Simulation summary

| formula | symmetry | theory | remark | enthalpy of mixing ΔH_mix from the C2/m end members SnGe4 and SnSi4 [meV per atom] |
|---|---|---|---|---|
| ordered Sn0.2Si0.1Ge0.7 | Cm | LDA | doubtful: it includes the strain energy of another functional's geometry | 5.334 |